## Ti$_2$TaBa$_3$O$_9$ (space group #123), -1.5% uniaxial strain along [100]
revPBE results
density of states within about 0.4 eV of the Fermi level: 0.190 states/eV per atom
largest spin moment on one atom: 0.171 μB

## Al$_3$InO$_6$ (space group #148), R-3 order with 50% unlike pairs
GGA-PBE results
mean electron mass: 0.35 m_e

## Co$_4$RuSi$_{10}$ (space group #12), at 8 GPa
r²SCAN results
volume: 12 Å³/atom

## orthorhombic tridymite (SiO2) (space group C2221), +1.6% uniaxial strain along [100]
SevenNet-l3i5+D3(BJ) (machine-learned potential) results
lowest optical phonon at the zone centre (negative if imaginary): 49.63 cm⁻¹

## Ta$_2$HfSi$_6$ (space group #21)
PET-OMAD-S (machine-learned potential) results
energy of formation: -0.6 eV/atom

## VHfS$_4$, ultrathin sheet, +0.8% uniaxial strain in its plane, at right angles to a shortest lattice vector
GGA-PBE results
density of states within about 0.2 eV of the Fermi level: 0.459 states/eV per atom
spin polarisation near the Fermi level: 94.71 %
largest spin moment on one atom: 1.063 μB
energy relative to the unstrained cell: 0.427 meV/atom
uniaxial stress, positive in tension: 0.558 N/m

## Al1 Ga1 In2 S6 (space group Cm, No. 8)
RPBE results
calculated band gap: 1.5 eV

## TiFe$_2$PbO$_6$ (space group #146)
HSE results
net moment: 0.0 μB/atom

## 3R-WS$_2$
HSEsol results
calculated band gap: 1.4 eV
expt.: optical gap = 2.07 eV (3R)

## Ga$_2$FeLaO$_6$ (space group #121)
GGA-PBEsol results
net moment: 0.5 μB/atom

## Li6CS (space group P-6m2)
PET-OMat-S (machine-learned potential) results
volume: 12 Å³/atom

## Nb$_2$SC MAX phase (space group #194)
GGA-PBE results
density of states within about 0.2 eV of the Fermi level: 0.413 states/eV per atom